{"compound": "NH4MnPO4·H2O", "space_group": "Pnma", "method": "r²SCAN+U+rVV10", "computed electronic band gap [eV]": 3.80}
{"compound": "Ge5SbTe7", "space_group": "Cm", "method": "r²SCAN+rVV10", "plasma energy [eV]": 1.59, "square root of the mean-square Fermi velocity [×10⁵ m/s]": 2.52, "ρ·λ [×10⁻¹⁶ Ω m²]": 55.1, "plasma frequency along the direction where it is lowest [eV]": 1.14, "largest intraband plasma frequency [eV]": 2.00, "ρλ product along the best axis [×10⁻¹⁶ Ω m²]": 38.4}
{"compound": "CsCeS2Cl", "space_group": "P21/m", "method": "r²SCAN+rVV10 shifted to the HSE06 gap", "zero-frequency electronic refractive index": 2.14, "high-frequency dielectric constant": 4.59, "589 nm refractive index": 2.37, "static electronic birefringence": 0.342, "birefringence at 589 nm": 0.534, "energy at which direct absorption first reaches 1 per micrometre [eV]": 2.59}
{"compound": "Cs3DyY2Se6", "space_group": "C2/m", "method": "r²SCAN+rVV10", "hole effective mass along a [m0]": 0.56, "hole effective mass along b [m0]": 0.57, "effective mass of holes along c* [m0]": 4.0}